DFT results

Within PBEsol, V_Pd⁰ in intermetallic Ti4Fe3Pd (P4/mmm) (32 atoms/cell) is found to have a density of states within about 0.4 eV of the Fermi energy of 0.848 states/eV per atom, a total spin moment per cell of 0.000 Bohr magnetons and a largest local spin magnetic moment μ_spin of 0.000 Bohr magnetons.